r2SCAN meta-GGA predicts that the (221) surface of K8CaSc6GeS16 (P2/m) has a surface energy σ of 0.30 J/m2.

r²SCAN+rVV10 gives the (021) surface of BiTaCl8 (C2/c) (remark: perhaps lowered by a distortion) a surface energy σ of 0.13 J/m2.

r²SCAN+rVV10 predicts that SnCdBaTe4(100) surface (Ama2) has a surface energy σ of 0.46 J/m2.

r2SCAN meta-GGA predicts that GaFeMn2(111) surface (P4/mmm) has a surface energy σ of 1.69 J/m2.

r2SCAN meta-GGA gives the (10-11) surface of ThCo3 (R-3m) a surface energy σ of 1.62 J/m2.

r2SCAN meta-GGA predicts that HfScY2La3BaO12(100) surface (P21) has a surface energy σ of 1.19 J/m2.

r²SCAN+rVV10 predicts that the (111) surface of In5SnBi3 (P-43m) has a surface energy σ of 0.49 J/m2.

r2SCAN meta-GGA gives Bi2Au3Cs3(001) surface (P21/m) (remark: perhaps lowered by a distortion) a surface energy σ of 0.16 J/m2.

r2SCAN meta-GGA predicts that Mn3Ti3Ge2Si(11-22) surface (P-62m) has a surface energy σ of 2.08 J/m2.

r²SCAN+rVV10 gives the (301) surface of CsNa2SbSe4 (I-42m) (remark: perhaps lowered by a distortion) a surface energy σ of 0.35 J/m2.

r²SCAN+rVV10 gives PdNi4(001) surface (Cm) a surface energy σ of 2.22 J/m2.

r2SCAN meta-GGA predicts that Al3Mn2(111) surface (P4132) has a surface energy σ of 1.50 J/m2.

r2SCAN meta-GGA gives ordered Zr0.5Ti0.5Mn2(01-15) surface (R3m) a surface energy σ of 2.07 J/m2.

r2SCAN meta-GGA predicts that Co3Si5(10-14) surface (R-3m) (spin polarisation off) has a surface energy σ of 1.56 J/m2.

r2SCAN meta-GGA predicts that the (010) surface of ZrTiCr2SnGe (Pmc21) has a surface energy σ of 1.64 J/m2.

r²SCAN+rVV10 predicts that KNO(101) surface (Imm2) (remark: perhaps lowered by a distortion) has a surface energy σ of 0.18 J/m2.

r²SCAN+rVV10 predicts that HgNa2Te2(211) surface (I-42d) has a surface energy σ of 0.36 J/m2.

r2SCAN meta-GGA predicts that Mo2Si(312) surface (I4/mcm) has a surface energy σ of 2.56 J/m2.

r2SCAN meta-GGA gives the (01-14) surface of V3Mn2C4 (P-3m1) a surface energy σ of 1.61 J/m2.

DFT (PBEsol) gives Nb4TiTe2S6(0001) surface (P63/mmc) a surface energy σ of 0.77 J/m2.

r2SCAN meta-GGA predicts that MnLaSiB3(001) surface (I4/mmm) has a surface energy σ of 1.75 J/m2.

r2SCAN meta-GGA gives Ca3SeF4(10-14) surface (R-3m) a surface energy σ of 0.41 J/m2.

r2SCAN meta-GGA predicts that the (110) surface of AgAlTe2 (I-42d) has a surface energy σ of 0.32 J/m2.

r2SCAN meta-GGA predicts that AlPt5Li2(011) surface (Immm) has a surface energy σ of 1.54 J/m2.